Calculated properties

Compound	Symmetry	Case	Functional	Remark	Surface energy per unit area [J/m²]
Y2BC2H	Pnma	(100) surface	r2SCAN	-	1.43
Ni7IrTa4Te8	Cm	(100) surface, no spin	r2SCAN	-	0.05
Ge2TeO6	#162	(11-20)-oriented surface	r2SCAN	-	0.71
CoIr	#194	(10-12)-oriented surface	r2SCAN	-	2.51
Mg3MoN4	#2	(121)-oriented surface	r2SCAN	-	1.05
CrRuP	Pnma	(112) surface	r2SCAN	-	1.92
α-As2Te3	C2/m	(201) surface	r2SCAN	-	0.09
K2Mg2TeO6	#12	(001)-oriented surface	r2SCAN	-	0.51
TeS2	#19	(021)-oriented surface	r²SCAN+D4	-	0.15
ZnGe(NH3)2(NH)S2	#146	(0001)-oriented surface	r2SCAN	-	0.25
beta-TeO2	-	(106)-oriented surface	r²SCAN+rVV10	-	0.34
Co3Zn	#225	(210)-oriented surface	r2SCAN	-	2.26
Nb2V4O9	#165	(10-12)-oriented surface	r2SCAN	-	1.63
Ag2Mn4GeTe3	#115	(203)-oriented surface	r²SCAN+rVV10	-	0.54
AgCu7Ir8Re8S32	#121	(101)-oriented surface	r2SCAN	-	0.95
Zn2Ti3O8	#14	(110)-oriented surface	r2SCAN	-	0.68
In13P11S3	#143	(0001)-oriented surface	r²SCAN+rVV10	may be polar	0.85
La2TiVO6	C2/m	(11-1) surface	r2SCAN	may be polar	1.49
Ti4Cr2InSn	#115	(112)-oriented surface	r2SCAN	-	1.67
Ni3Pt4	R3	(10-11) surface	r2SCAN	-	2.11
La4Fe6O15	#8	(201)-oriented surface	r2SCAN	-	1.14
CuZnGaS3	#20	(021)-oriented surface	r2SCAN	-	0.64
VRh	#221	(111)-oriented surface	r2SCAN	perhaps lowered by a distortion	2.30
BeGeSb2	#122	(114)-oriented surface	r²SCAN+rVV10	-	0.88
Fe6CoPt	#200	(221)-oriented surface	r2SCAN	-	2.36
AuZn	P31m	(11-20) surface	r2SCAN	-	0.96
Ba4FeNbO8	#14	(102)-oriented surface	r²SCAN+U	-	0.67
BaSbAs2	#12	(001)-oriented surface	r²SCAN+rVV10	-	0.47
MnFeF5	#15	(10-1)-oriented surface	r²SCAN+U	-	0.45
Hf3PtC2	#12	(100)-oriented surface	r2SCAN	-	1.71
MnCu2	#129	(102)-oriented surface	r2SCAN	-	1.86
orthorhombic PbCrO4	-	(211)-oriented surface, NSP calculation	r²SCAN+rVV10	-	0.44